1. Pt(001) on BeO(11−20) (wurtzite structure): r²SCAN+rVV10 (remark: this method failed a lab check: a work of adhesion's change between two substrates) work of separation 0.810 J/m², work of adhesion (at most twice the metal's surface energy) 0.812 J/m², contact angle 132 degrees
2. film of tetragonal HfO2(100) on rhombohedral BaTiO3(11-20): r²SCAN+rVV10 work of separation 1.72 J/m², shortest distance across 1.97 Å, interface dipole 0.315 eV
3. film of Ni3C(10-14) on HfSiO4(101): r²SCAN+rVV10 (remark: this method failed a lab check: work of separation) work of separation 2.09 J/m²
4. film of ZrS3(001) on CdTe(110): r²SCAN+rVV10 work of separation 0.200 J/m², shortest distance across 3.73 Å, interface dipole -0.0471 eV